First-principles data

[DFT-r2SCAN] NbAs (niobium monoarsenide) (space group I41md), freestanding 4.12 nm (001) film, 28 atomic layers thick, inequivalent surfaces, Nb termination on top, T = 300 K, current ∥ the more conductive in-plane ⟨100⟩ axis (remark: not checked against measurements; magnetic here, unlike the bulk, perhaps spuriously; very sensitive to the Fermi level): ballistic conductance per unit width G/W = 7.09 G₀/nm, ballistic conductance per unit area = 0.133 ×10¹⁵ S/m², ballistic conductance per area normalized to the bulk value = 2.64, fraction of bulk conductivity at the same constant scattering time = 2.12, G↑/(G↑ + G↓) in the ballistic limit (↑ = majority spin) = 50 %
[DFT-r2SCAN] NbP (niobium monophosphide) (space group I41md), freestanding 1.09 nm (112) film, thickness: 10 atomic layers, non-equivalent faces, top termination: Nb, top-side adsorbate: Cl (ordered, 3.4 atoms/nm²), T = 300 K, J ∥ [11-1] (remark: not checked against measurements; magnetic here, unlike the bulk, perhaps spuriously; functionals differ widely on its moments): G_ball/W (ΔEF = -0.2 eV) = 2.01 G₀/nm, G_ball/W (ΔEF = -0.1 eV) = 2.36 G₀/nm, G_ball/W (ΔEF = +0.1 eV) = 2.02 G₀/nm, G_ball/W (ΔEF = +0.2 eV) = 2.64 G₀/nm
[RPBE on rescaled r2SCAN geometries] NiSi (nickel monosilicide) (space group Pnma), freestanding 1.28 nm (100) film, atomic layers: 20, termination: Si on Ni (both surfaces), as-cut outer layer spacing: 0.87 Å, adsorbate: O (ordered, top surface), coverage: 5.4 atoms/nm², temperature: 300 K, current direction: [001] (remark: not checked against measurements): ballistic conductance per unit width G/W = 5.28 G₀/nm, ballistic conductance per unit area = 0.315 ×10¹⁵ S/m², ballistic conductance per area normalized to the bulk value = 0.643, fraction of bulk conductivity at the same constant scattering time = 0.340, ballistic conductance relative to the clean film along the same crystal direction = 0.861
[RPBE on rescaled r2SCAN geometries] Cu (copper) (space group Fm-3m), freestanding 1.14 nm (110) film, 9 layers of atoms, upper face decorated with ordered chlorine adatoms (5.5 nm⁻²), J ∥ [1-10], T = 300 K (remark: not checked against measurements): G_ball/W (ΔEF = -0.2 eV) = 10.7 G₀/nm, G_ball/W (ΔEF = -0.1 eV) = 12.3 G₀/nm, G_ball/W (ΔEF = +0.1 eV) = 11.5 G₀/nm, G_ball/W (ΔEF = +0.2 eV) = 10.9 G₀/nm
[PBEsol on rescaled r2SCAN geometries] AuAl2 (space group Fm-3m), free-standing 1.49 nm thick (110) film, 7 atomic layers, 300 K, current along [001] (remark: not checked against measurements): G_ball/W (ΔEF = -0.2 eV) = 13.7 G₀/nm, G_ball/W (ΔEF = -0.1 eV) = 13.1 G₀/nm, G_ball/W (ΔEF = +0.1 eV) = 11.3 G₀/nm, G_ball/W (ΔEF = +0.2 eV) = 9.65 G₀/nm
[RPBE on rescaled r2SCAN geometries] Nb (columbium) (space group Im-3m), freestanding 1.17 nm (110) film, 5 layers of atoms, upper face decorated with ordered fluorine adatoms (6.4 nm⁻²), J ∥ [1-1-1], T = 300 K (remark: not checked against measurements): ballistic conductance per unit width G/W = 16.8 G₀/nm, ballistic conductance per unit area = 1.10 ×10¹⁵ S/m², ballistic conductance per area normalized to the bulk value = 0.600, fraction of bulk conductivity at the same constant scattering time = 0.391, ballistic conductance relative to the clean film along the same crystal direction = 0.816
[PBEsol + non-self-consistent spin-orbit coupling on rescaled r2SCAN geometries] Al3Ir (space group P63/mmc), freestanding 0.39 nm (0001) film, 3-atomic-layer slab, Al-terminated on both sides, unrelaxed spacing of 1.32 Å to the subsurface Al/Ir layer, T = 300 K, transport along [11-20] (remark: not checked against measurements; run without spin, though it may be magnetic): G_ball/W (ΔEF = -0.2 eV) = 2.31 G₀/nm, G_ball/W (ΔEF = -0.1 eV) = 2.49 G₀/nm, G_ball/W (ΔEF = +0.1 eV) = 4.38 G₀/nm, G_ball/W (ΔEF = +0.2 eV) = 4.11 G₀/nm
[DFT-r2SCAN] ZrN (zirconium(III) nitride) (space group Fm-3m), freestanding 3.04 nm (111) film, conduction along [10-1] at 300 K, 23 layers of atoms, each face ending in zirconium (remark: not checked against measurements; magnetic here, unlike the bulk, perhaps spuriously; functionals differ widely on its moments): ballistic conductance per unit width G/W = 24.3 G₀/nm, ballistic conductance per unit area = 0.619 ×10¹⁵ S/m², ballistic conductance per area normalized to the bulk value = 0.549, fraction of bulk conductivity at the same constant scattering time = 0.324, fraction of the ballistic conductance carried by the more conductive spin channel = 50 %
[DFT-r2SCAN] Ti (titanium) (space group P63/mmc), freestanding 0.46 nm (0001) film, 2 atomic layers thick, [1-100] transport direction, T = 300 K (remark: not checked against measurements; magnetic here, unlike the bulk, perhaps spuriously): G_ball/W (ΔEF = -0.2 eV) = 3.08 G₀/nm, G_ball/W (ΔEF = -0.1 eV) = 2.38 G₀/nm, G_ball/W (ΔEF = +0.1 eV) = 2.70 G₀/nm, G_ball/W (ΔEF = +0.2 eV) = 2.90 G₀/nm
[RPBE on rescaled r2SCAN geometries] Re (rhenium) (space group P63/mmc), freestanding 2.23 nm (0001) film, 10 atomic layers thick, [1-100] transport direction, T = 300 K (remark: not checked against measurements): G_ball/W (ΔEF = -0.2 eV) = 37.7 G₀/nm, G_ball/W (ΔEF = -0.1 eV) = 33.4 G₀/nm, G_ball/W (ΔEF = +0.1 eV) = 29.0 G₀/nm, G_ball/W (ΔEF = +0.2 eV) = 27.9 G₀/nm
[RPBE on rescaled r2SCAN geometries] PtAl (space group P213), freestanding 3.1 nm (110) film, 54-atomic-layer slab, Al-terminated on both sides, unrelaxed spacing of 0.65 Å to the subsurface Al/Pt layer, T = 300 K, transport along [001] (remark: not checked against measurements): G_ball/W (ΔEF = -0.2 eV) = 12.3 G₀/nm, G_ball/W (ΔEF = -0.1 eV) = 10.2 G₀/nm, G_ball/W (ΔEF = +0.1 eV) = 9.78 G₀/nm, G_ball/W (ΔEF = +0.2 eV) = 9.03 G₀/nm
[DFT-r2SCAN] Pt2Al3 (space group P-3m1), free-standing 0.52 nm thick (0001) film, 5 atomic layers, both faces Al-terminated and cut 0.97 Å above the next Pt layer, 300 K, current along [1-100] (remark: not checked against measurements): G_ball/W (ΔEF = -0.2 eV) = 4.16 G₀/nm, G_ball/W (ΔEF = -0.1 eV) = 4.94 G₀/nm, G_ball/W (ΔEF = +0.1 eV) = 3.30 G₀/nm, G_ball/W (ΔEF = +0.2 eV) = 2.65 G₀/nm
[DFT-r2SCAN] Ta2Si (space group I4/mcm), free-standing 0.29 nm thick (110) film, 3 atomic layers, both faces Ta-terminated and cut 0.75 Å above the next Si layer, 300 K, current along [1-1-1] (remark: not checked against measurements; the relaxation wasn't fully converged; magnetic here, unlike the bulk, perhaps spuriously; functionals differ widely on its moments): ballistic conductance per unit width G/W = 3.50 G₀/nm, ballistic conductance per unit area = 0.931 ×10¹⁵ S/m², ballistic conductance per area normalized to the bulk value = 2.04, fraction of bulk conductivity at the same constant scattering time = 2.42, G↑/(G↑ + G↓) in the ballistic limit (↑ = majority spin) = 30 %
[DFT-r2SCAN] W (wolfram) (space group Im-3m), freestanding 0.67 nm (110) film, 3 layers of atoms, upper face decorated with ordered oxygen adatoms (7 nm⁻²), J ∥ [001], T = 300 K (remark: not checked against measurements): ballistic conductance per unit width G/W = 6.95 G₀/nm, ballistic conductance per unit area = 0.800 ×10¹⁵ S/m², ballistic conductance per area normalized to the bulk value = 0.913, fraction of bulk conductivity at the same constant scattering time = 0.568, ballistic conductance relative to the clean film along the same crystal direction = 0.631
[RPBE on rescaled r2SCAN geometries] TiSi2 (space group Fddd), free-standing 2.98 nm thick (001) film, with a the shortest axis and c the longest, 14 atomic layers, with 5.1 N atoms/nm² adsorbed in an ordered layer on the top face, 300 K, current along [100] (remark: not checked against measurements; functionals differ widely on its moments): ballistic conductance per unit width G/W = 20.8 G₀/nm, ballistic conductance per unit area = 0.534 ×10¹⁵ S/m², ballistic conductance per area normalized to the bulk value = 0.807, fraction of bulk conductivity at the same constant scattering time = 0.612, ballistic conductance relative to the clean film along the same crystal direction = 0.978
[PBEsol + non-self-consistent spin-orbit coupling on rescaled r2SCAN geometries] ZrSi2 (zirconium disilicide) (space group Cmcm), freestanding 2.48 nm (010) film, 16 atomic layers thick, terminated on each side by Si 2.14 Å above the next Zr plane before relaxation, current in the [100] direction at 300 K (remark: not checked against measurements): ballistic conductance per unit width G/W = 12.3 G₀/nm, ballistic conductance per unit area = 0.387 ×10¹⁵ S/m², ballistic conductance per area normalized to the bulk value = 1.14, fraction of bulk conductivity at the same constant scattering time = 0.905
[RPBE on rescaled r2SCAN geometries] Pt2Si (diplatinum silicide) (space group I4/mmm), freestanding 0.7 nm (001) film, conduction along [110] at 300 K, 5 layers of atoms, each face ending in silicon (remark: not checked against measurements): ballistic conductance per unit width G/W = 6.06 G₀/nm, ballistic conductance per unit area = 0.668 ×10¹⁵ S/m², ballistic conductance per area normalized to the bulk value = 1.25, fraction of bulk conductivity at the same constant scattering time = 0.790
[DFT-r2SCAN] Nb3Al (triniobium aluminide) (space group Pm-3n), freestanding 0.2 nm (100) film, thickness 1 atomic layer, Al/Nb-terminated on both sides, T = 300 K, transport along the less conducting of the in-plane <100> axes (remark: not checked against measurements; magnetic here, unlike the bulk, perhaps spuriously; functionals differ widely on its moments; another spin state competes): ballistic conductance per unit width G/W = 2.09 G₀/nm, ballistic conductance per unit area = 0.831 ×10¹⁵ S/m², ballistic conductance per area normalized to the bulk value = 0.862, fraction of bulk conductivity at the same constant scattering time = 2.08, G↑/(G↑ + G↓) in the ballistic limit (↑ = majority spin) = 90 %
[PBEsol on rescaled r2SCAN geometries] TaC (space group Fm-3m), free-standing 2.9 nm thick (100) film, 13 atomic layers, 300 K, current along [011] (remark: not checked against measurements): G_ball/W (ΔEF = -0.2 eV) = 35.2 G₀/nm, G_ball/W (ΔEF = -0.1 eV) = 37.0 G₀/nm, G_ball/W (ΔEF = +0.1 eV) = 40.5 G₀/nm, G_ball/W (ΔEF = +0.2 eV) = 41.7 G₀/nm
[DFT-r2SCAN] TiAl (titanium monoaluminide) (space group P4/mmm), freestanding 2.95 nm (110) film, 21-layer film with Al termination top and bottom, indexed on the four-atom cell, 300 K, I ∥ [001] (remark: not checked against measurements; magnetic here, unlike the bulk, perhaps spuriously; functionals differ widely on its moments): ballistic conductance per unit width G/W = 21.6 G₀/nm, ballistic conductance per unit area = 0.568 ×10¹⁵ S/m², ballistic conductance per area normalized to the bulk value = 0.799, fraction of bulk conductivity at the same constant scattering time = 0.748, G↑/(G↑ + G↓) in the ballistic limit (↑ = majority spin) = 51 %
[DFT-r2SCAN] WSi2 (space group I4/mmm), free-standing 1.14 nm thick (110) film, 5 atomic layers, with 5.6 O atoms/nm² adsorbed in an ordered layer on the top face, 300 K, current along [1-1-1] (remark: not checked against measurements): ballistic conductance per unit width G/W = 5.19 G₀/nm, ballistic conductance per unit area = 0.354 ×10¹⁵ S/m², ballistic conductance per area normalized to the bulk value = 2.32, fraction of bulk conductivity at the same constant scattering time = 0.913, ballistic conductance relative to the clean film along the same crystal direction = 0.879
[PBEsol + non-self-consistent spin-orbit coupling on rescaled r2SCAN geometries] PtAl2 (space group Fm-3m), free-standing 1.25 nm thick (110) film, 6 atomic layers, 300 K, current along [001] (remark: not checked against measurements): ballistic conductance per unit width G/W = 10.7 G₀/nm, ballistic conductance per unit area = 0.661 ×10¹⁵ S/m², ballistic conductance per area normalized to the bulk value = 0.761, fraction of bulk conductivity at the same constant scattering time = 0.481
[PBEsol + non-self-consistent spin-orbit coupling on rescaled r2SCAN geometries] Ru2Al3 (space group I4/mmm), freestanding 2.86 nm (001) film, 20 atomic layers thick, terminated on each side by Al 1.26 Å above the next Ru plane before relaxation, current in the [110] direction at 300 K (remark: not checked against measurements): G_ball/W (ΔEF = -0.2 eV) = 22.4 G₀/nm, G_ball/W (ΔEF = -0.1 eV) = 20.0 G₀/nm, G_ball/W (ΔEF = +0.1 eV) = 16.9 G₀/nm, G_ball/W (ΔEF = +0.2 eV) = 15.6 G₀/nm
[RPBE on rescaled PBEsol geometries] Ni (nickel) (space group Fm-3m), freestanding 0.52 nm (100) film, 3 atomic layers thick, [011] transport direction, T = 300 K (remark: not checked against measurements): ballistic conductance per unit width G/W = 11.5 G₀/nm, ballistic conductance per unit area = 1.67 ×10¹⁵ S/m², ballistic conductance per area normalized to the bulk value = 0.955, fraction of bulk conductivity at the same constant scattering time = 0.963, G↑/(G↑ + G↓) in the ballistic limit (↑ = majority spin) = 33 %